Computed values

Cu2Ti3O7 (space group P-1)
functional: r2SCAN
B0: 147 GPa

Pb2ZrO4 (space group P42/mbc)
functional: a calculation of effective masses (r²SCAN on HSE06's structure, without spin-orbit coupling)
energy of the lowest opposite-spin conduction state above the conduction band minimum: 0.00 eV
splitting between the lowest and next conduction bands at the conduction band minimum: 0.62 eV
smallest energy separation to the next band among states near the valence band maximum: 0.00 eV
effective hole mass mh* along the direction of smallest mass: 1.43 m_e
maximum eigenvalue of the hole effective-mass tensor: 1.45 m_e
splitting between the spin-up and spin-down valence band maxima: 0.00 eV

KLa2Au4 (space group I4/mmm), (001) surface plane
functional: r2SCAN
E_vac − EF: 1.19 eV

Na2Rh4SiAs3 (space group P-4m2), spin polarisation off
functional: r2SCAN
enthalpy of formation: -0.55 eV per atom